Simulation summary

r²SCAN+rVV10 run on clean InN(0001)-(2×2) with In adatoms, neutral P atom on N's site, 1.30 nm² surface cell (remark: its electronic state is in doubt) finished: mean P–host bond distance with P in the 2nd atomic layer = 2.51 Å